HSE06 predicts that PrCrTeO6 (P-31c, trigonal) (remark: 4f levels left out) has a calculated minimum direct band gap of 4.56 eV and a calculated Eg^SOC of 4.44 eV. HSE06 predicts that CsLa(NH2)4 (Cc, monoclinic) has a calculated minimum direct band gap of 4.10 eV and a calculated Eg^SOC of 3.96 eV. HSE06 predicts that Fr2RbYbF6 (Fm-3m, cubic) has a calculated minimum direct band gap of 6.79 eV. HSE06 gives C2H3N (P21/c) a calculated minimum direct band gap of 8.29 eV and a calculated Eg^SOC of 8.19 eV. HSE06 predicts that CoAu2InO6 (C2/c) has a calculated minimum direct band gap of 2.57 eV and a calculated Eg^SOC of 2.53 eV. GW (G0W0@HSE06) predicts that In4Sb3P (Pmm2, orthorhombic) has a calculated minimum direct band gap of 0.28 eV, a Z_VBM of 0.74 and a quasi-particle pole strength at the conduction band bottom of 0.75. HSE06 gives C17H18BrO2P (P-1) a calculated minimum direct band gap of 4.86 eV and a calculated Eg^SOC of 4.73 eV. HSE06 gives CuFeRhS4 (P4122) a calculated minimum direct band gap of 0.50 eV. HSE06 predicts that SrCa2Br6 (C2/m) has a calculated minimum direct band gap of 5.66 eV and a calculated Eg^SOC of 5.58 eV. r²SCAN gives Bi4V2O11 (P2_1/c, monoclinic) a calculated minimum direct band gap of 2.70 eV and a calculated Eg^SOC of 2.61 eV. HSE06 predicts that GdTiSbO6 (P312, trigonal) has a calculated minimum direct band gap of 4.75 eV and a calculated Eg^SOC of 4.62 eV. HSE06 predicts that MgCdZn2S4 (I-42m, tetragonal) has a calculated minimum direct band gap of 3.21 eV and a calculated Eg^SOC of 3.19 eV.